Hf₂TiSe₄Te₂, neutral Hf-site vacancy (next to 3 Se and 3 Te) in a sheet, 27 atoms/cell
functional: GGA-PBEsol
N(E) within ~0.4 eV of EF: 0.269 states/eV per atom

A15 Cr₃Si, Ag on the Si site, 1-in-8 replacement
functional: GGA-PBEsol
N(E) within ~0.4 eV of EF: 0.685 states/eV per atom

tetragonal HfZrBi (space group I4mm, No. 107)
functional: HISS
N(E) within ~0.4 eV of EF: 0.557 states/eV per atom

tetragonal Ba₃Au₄Al₄ (space group I4̄2m, No. 121), Eu on the Ba site, 1-in-9 replacement
functional: HSE
N(E) within ~0.4 eV of EF: 0.538 states/eV per atom
spin polarization near EF: -6.29 %
total magnetic moment per cell: 11.07 Bohr magnetons
maximum spin magnetic moment on a single atom: 7.090 Bohr magnetons

NbWCo6 (space group Pmm2)
functional: GGA-PBEsol
N(E) within ~0.4 eV of EF: 1.103 states/eV per atom
spin polarization near EF: -11.26 %
maximum spin magnetic moment on a single atom: 0.642 Bohr magnetons

cubic Ti₂Ni (space group Fd3̄m, No. 227)
functional: HSEsol
N(E) within ~0.4 eV of EF: 0.538 states/eV per atom

trigonal Ag₅Cu (space group P3̄m1, No. 164)
functional: r²SCAN
N(E) within ~0.4 eV of EF: 0.242 states/eV per atom

D022 TaAl₃, Li on the Al site (site 1 of 2), 1-in-27 replacement
functional: r2SCAN+SOC
N(E) within ~0.4 eV of EF: 0.225 states/eV per atom